Compound  Symmetry  Functional  Result
HgLiBr3  #36  r2SCAN+rVV10  in-plane me* 0.40 m_0; electron effective mass mn* (density of states) 0.47 m_0; effective density of states at the conduction band edge at 300 K 8e+18 cm^-3; energy difference between the first and second conduction bands 0.84 eV; mh* 1.9 m_0; in-plane hole effective mass 1.7 m_0
Co2(CO3)Cl2  P21/m  r2SCAN+U+rVV10  in-plane me* 26 m_0; electron effective mass mn* (density of states) 17 m_0; effective density of states at the conduction band edge at 300 K 1.7e+21 cm^-3; energy separation to the next conduction band of the same spin 0.00 eV; mh* 10 m_0; in-plane hole effective mass 7.0 m_0
ZrHf2S6  #12  r2SCAN+rVV10  in-plane me* 0.44 m_0; electron effective mass mn* (density of states) 1.2 m_0; effective density of states at the conduction band edge at 300 K 3.3e+19 cm^-3; energy difference between the first and second conduction bands 0.31 eV; mh* 0.87 m_0; in-plane hole effective mass 1.9 m_0
CuC3NH4I  #2  r2SCAN+rVV10  in-plane me* 4.2 m_0; electron effective mass mn* (density of states) 6.0 m_0; effective density of states at the conduction band edge at 300 K 3.7e+20 cm^-3; energy difference between the first and second conduction bands 1.52 eV; mh* 3.7 m_0; in-plane hole effective mass 3.1 m_0
Mn2Sb3O6Cl  #13  r2SCAN+U+rVV10  in-plane me* 0.62 m_0; electron effective mass mn* (density of states) 0.93 m_0; effective density of states at the conduction band edge at 300 K 2.3e+19 cm^-3; energy separation to the next conduction band of the same spin 0.09 eV; mh* 6.0 m_0; in-plane hole effective mass 9.0 m_0
C5H8NO8PSr2  #2  r2SCAN+rVV10  in-plane me* 4.1 m_0; electron effective mass mn* (density of states) 4.5 m_0; effective density of states at the conduction band edge at 300 K 2.4e+20 cm^-3; energy difference between the first and second conduction bands 0.03 eV; mh* 19 m_0; in-plane hole effective mass 28 m_0
BiHF10B2  #11  r2SCAN+rVV10  in-plane me* 2.4 m_0; electron effective mass mn* (density of states) 6.3 m_0; effective density of states at the conduction band edge at 300 K 4e+20 cm^-3; energy difference between the first and second conduction bands 0.12 eV; mh* 5.7 m_0; in-plane hole effective mass 5.3 m_0
Sr(OH)Br·4H2O  #2  r2SCAN+rVV10  in-plane me* 0.44 m_0; electron effective mass mn* (density of states) 0.47 m_0; effective density of states at the conduction band edge at 300 K 8.1e+18 cm^-3; energy difference between the first and second conduction bands 2.06 eV; mh* 4.6 m_0; in-plane hole effective mass 3.1 m_0
RhInBr6  #5  r2SCAN+rVV10  in-plane me* 3.3 m_0; electron effective mass mn* (density of states) 3.7 m_0; effective density of states at the conduction band edge at 300 K 1.8e+20 cm^-3; energy difference between the first and second conduction bands 0.16 eV; mh* 2.2 m_0; in-plane hole effective mass 2.6 m_0
ZrTe2Br2  #12  r2SCAN+rVV10  in-plane me* 0.31 m_0; electron effective mass mn* (density of states) 1.2 m_0; effective density of states at the conduction band edge at 300 K 3.3e+19 cm^-3; energy difference between the first and second conduction bands 0.53 eV; mh* 0.92 m_0; in-plane hole effective mass 1.6 m_0
FeN2F2  #12  r2SCAN+rVV10  in-plane me* 28 m_0; electron effective mass mn* (density of states) 23 m_0; effective density of states at the conduction band edge at 300 K 2.7e+21 cm^-3; energy separation to the next conduction band of the same spin 0.16 eV; valence band DOS mass 41 m_0; Nv at 300 K 6.6e+21 cm^-3
BaN2H6S2  #2  r2SCAN+rVV10  in-plane me* 0.41 m_0; electron effective mass mn* (density of states) 1.1 m_0; effective density of states at the conduction band edge at 300 K 2.8e+19 cm^-3; energy difference between the first and second conduction bands 0.10 eV; mh* 1.6 m_0; in-plane hole effective mass 1.1 m_0
manganese phosphorus triselenide  #12  r2SCAN+rVV10  in-plane me* 0.70 m_0; electron effective mass mn* (density of states) 2.1 m_0; effective density of states at the conduction band edge at 300 K 7.5e+19 cm^-3; energy separation to the next conduction band of the same spin 0.23 eV; mh* 1.3 m_0; in-plane hole effective mass 1.6 m_0
SnZrSe2S2  #31  r2SCAN+rVV10  in-plane me* 0.38 m_0; electron effective mass mn* (density of states) 1.4 m_0; effective density of states at the conduction band edge at 300 K 3.9e+19 cm^-3; energy difference between the first and second conduction bands 0.00 eV; mh* 0.90 m_0; in-plane hole effective mass 3.1 m_0
ZrSe2S  #11  r2SCAN+rVV10  in-plane me* 0.23 m_0; electron effective mass mn* (density of states) 1.2 m_0; effective density of states at the conduction band edge at 300 K 3.1e+19 cm^-3; energy difference between the first and second conduction bands 0.14 eV; mh* 1.4 m_0; in-plane hole effective mass 0.97 m_0
MgSb2O10P2  #1  DFT-r2SCAN  in-plane me* 1.0 m_0; electron effective mass mn* (density of states) 0.81 m_0; effective density of states at the conduction band edge at 300 K 1.8e+19 cm^-3; energy difference between the first and second conduction bands 1.87 eV; mh* 2.0 m_0; in-plane hole effective mass 2.3 m_0
RbH3Se  #26  r2SCAN+rVV10  in-plane me* 1.2 m_0; electron effective mass mn* (density of states) 1.6 m_0; effective density of states at the conduction band edge at 300 K 5e+19 cm^-3; energy difference between the first and second conduction bands 0.20 eV; mh* 1.3 m_0; in-plane hole effective mass 0.87 m_0
RbN5  #59  r2SCAN+rVV10  in-plane me* 3.2 m_0; electron effective mass mn* (density of states) 9.5 m_0; effective density of states at the conduction band edge at 300 K 7.4e+20 cm^-3; energy difference between the first and second conduction bands 0.10 eV; mh* 3.9 m_0; in-plane hole effective mass 3.6 m_0
(NH4)2Mn3(P2O7)2·2H2O  #14  r2SCAN+U+rVV10  in-plane me* 0.49 m_0; electron effective mass mn* (density of states) 0.31 m_0; effective density of states at the conduction band edge at 300 K 4.3e+18 cm^-3; energy separation to the next conduction band of the same spin 1.11 eV; spin splitting between the conduction band edges 0.10 eV; valence band DOS mass 18 m_0
Mo2MnO8  #2  r2SCAN+U+rVV10  in-plane me* 2.2 m_0; electron effective mass mn* (density of states) 5.6 m_0; effective density of states at the conduction band edge at 300 K 3.4e+20 cm^-3; energy separation to the next conduction band of the same spin 0.27 eV; mh* 4.3 m_0; in-plane hole effective mass 4.2 m_0
GaIrS3  P21/m  r2SCAN+rVV10  in-plane me* 0.87 m_0; electron effective mass mn* (density of states) 1.5 m_0; effective density of states at the conduction band edge at 300 K 4.7e+19 cm^-3; energy difference between the first and second conduction bands 0.80 eV; mh* 1.3 m_0; in-plane hole effective mass 1.3 m_0
Au3As2F18  #14  r2SCAN+rVV10  in-plane me* 13 m_0; electron effective mass mn* (density of states) 15 m_0; effective density of states at the conduction band edge at 300 K 1.5e+21 cm^-3; energy separation to the next conduction band of the same spin 0.57 eV; valence band DOS mass 20 m_0; Nv at 300 K 2.3e+21 cm^-3
C6H6LiNO4  #14  r2SCAN+rVV10  in-plane me* 6.3 m_0; electron effective mass mn* (density of states) 4.7 m_0; effective density of states at the conduction band edge at 300 K 2.5e+20 cm^-3; energy difference between the first and second conduction bands 0.00 eV; mh* 6.0 m_0; in-plane hole effective mass 15 m_0
NpPbBr6  #12  r2SCAN+rVV10  in-plane me* 1.2 m_0; electron effective mass mn* (density of states) 3.2 m_0; effective density of states at the conduction band edge at 300 K 1.5e+20 cm^-3; energy separation to the next conduction band of the same spin 0.12 eV; spin splitting between the conduction band edges 0.79 eV; mh* 1.6 m_0
PaTbSe4  #12  r2SCAN+rVV10  in-plane me* 4.0 m_0; electron effective mass mn* (density of states) 10 m_0; effective density of states at the conduction band edge at 300 K 8e+20 cm^-3; energy difference between the first and second conduction bands 0.00 eV; mh* 0.64 m_0; in-plane hole effective mass 0.57 m_0
MnAg2BaBr8  #2  r2SCAN+U+rVV10  in-plane me* 3.5 m_0; electron effective mass mn* (density of states) 4.4 m_0; effective density of states at the conduction band edge at 300 K 2.3e+20 cm^-3; energy separation to the next conduction band of the same spin 0.08 eV; mh* 8.4 m_0; in-plane hole effective mass 7.3 m_0
YCl2F  #71  r2SCAN+rVV10  in-plane me* 0.85 m_0; electron effective mass mn* (density of states) 1.1 m_0; effective density of states at the conduction band edge at 300 K 2.7e+19 cm^-3; energy difference between the first and second conduction bands 1.44 eV; mh* 2.8 m_0; in-plane hole effective mass 3.3 m_0
InScMgSe3  #63  r2SCAN+rVV10  in-plane me* 0.80 m_0; electron effective mass mn* (density of states) 2.3 m_0; effective density of states at the conduction band edge at 300 K 8.5e+19 cm^-3; energy difference between the first and second conduction bands 0.00 eV; mh* 1.1 m_0; in-plane hole effective mass 0.95 m_0
Te2SO7  Pmn21  r2SCAN+rVV10  in-plane me* 0.66 m_0; electron effective mass mn* (density of states) 1.7 m_0; effective density of states at the conduction band edge at 300 K 5.6e+19 cm^-3; energy difference between the first and second conduction bands 0.04 eV; mh* 2.5 m_0; in-plane hole effective mass 1.9 m_0
InO2F4  #12  r2SCAN+rVV10  in-plane me* 12 m_0; electron effective mass mn* (density of states) 7.2 m_0; effective density of states at the conduction band edge at 300 K 4.8e+20 cm^-3; energy separation to the next conduction band of the same spin 0.64 eV; mh* 3.6 m_0; in-plane hole effective mass 2.9 m_0
La2NI2F  #72  r2SCAN+rVV10  in-plane me* 0.54 m_0; electron effective mass mn* (density of states) 0.95 m_0; effective density of states at the conduction band edge at 300 K 2.3e+19 cm^-3; energy difference between the first and second conduction bands 0.56 eV; mh* 1.6 m_0; in-plane hole effective mass 1.6 m_0
C14H16N2O6Zn  #14  r2SCAN+rVV10  in-plane me* 19 m_0; electron effective mass mn* (density of states) 15 m_0; effective density of states at the conduction band edge at 300 K 1.5e+21 cm^-3; energy difference between the first and second conduction bands 0.00 eV; mh* 5.0 m_0; in-plane hole effective mass 4.1 m_0